Computed values

Formula & Symmetry & System & Theory & Theoretical band gap Eg [eV] & experiment \\
\hline
beta-tridymite silica & P63/mmc & -1.2% uniaxial deformation along [11-20] & PBE0@PBE & 7.95 & unstrained SiO2 (phase not stated): band gap = 9.2 eV \\
Mg3Lu & Pm-3m & - & r²SCAN+rVV10 & 0.00 & - \\
Sn2AuPd & P-3m1 & +0.75% uniaxial deformation along [0001] & WC & 0.00 & - \\
Bi2S3 (bismuth sulfide) & - & 2D sheet & rVV10 & 1.09 & - \\